{"compound": "LaAg2Al2", "space_group": "P4/nmm", "system": "(100) surface, 6.6 Å film", "method": "HSE06", "work function [eV]": 3.49}
{"compound": "Ag2Cu7", "space_group": "P-31m", "system": "(11-20) surface, 9.1 Å film", "method": "r²SCAN+D3(BJ)-ATM", "work function [eV]": 4.49}
{"compound": "Sr4RhAg2", "system": "(110) film, about 13 Å thick (on the ordered crystal's own axes), with Ca for the outermost Sr", "method": "HSE06", "work function [eV]": 2.79}
{"compound": "WSi(101) slab", "space_group": "P4/nmm", "system": "11.0 Å thick layer", "method": "PBEsol", "work function [eV]": 4.80}
{"compound": "Zr8Au", "space_group": "I4/mmm", "system": "(100) surface, 9.6 Å film", "method": "r²SCAN+SOC", "work function [eV]": 3.42}
{"compound": "Mg4NbRh5", "space_group": "P4/mmm", "system": "(101) surface, 12.2 Å film", "method": "PBEsol", "work function [eV]": 3.85}
{"compound": "Hf3Au2CuAl3", "space_group": "P-62m", "system": "(10-10) surface, 5.8 Å film", "method": "r²SCAN", "work function [eV]": 3.95}
{"compound": "La2SbTe3(100) slab", "space_group": "P4/nmm", "system": "4.4 Å thick layer", "method": "PBEsol", "work function [eV]": 5.11}
{"compound": "ZrCoGe", "space_group": "P4/nmm", "system": "(100) surface, 9.5 Å film", "method": "LDA", "work function [eV]": 4.02}
{"compound": "LaIrAs2", "space_group": "R-3m", "system": "(11-20) surface, 6.1 Å film", "method": "GAM", "work function [eV]": 3.42}
{"compound": "Co3PdNi2", "space_group": "P3m1", "system": "(11-20) surface, 3.8 Å film", "method": "HSE06", "work function [eV]": 4.27}
{"compound": "LaNi3Zn2", "system": "(110) film, about 12 Å thick (on the ordered crystal's own axes), with Co for the outermost Ni", "method": "r²SCAN", "remark": "doubtful", "work function [eV]": 3.54}